DFT results

HfZrO4 (Pc), Fe on Hf's site, polar orthorhombic phase, Hf and Zr in alternate (001) planes, charge -1, spin 5/2, about C1 symmetry, nucleus: Zr with 7 O at 2.02 to 2.29 Å, 3.59 Å from the atom with the most spin by DFT-HSE06 -> integrated spin magnetization in the atom's Voronoi volume 0.007 electrons, s contribution to the site's PAW-sphere spin magnetisation 0.002 electrons, PAW-sphere p spin population of the atom 0.001 electrons, d contribution to the site's PAW-sphere spin magnetisation 0.005 electrons